First-principles data

Task: estimate the r2SCAN+rVV10 result for ScAlGe in #139 (remark: doubtful: it includes the strain energy of another functional's geometry).
Answer: formation energy -0.65 eV per atom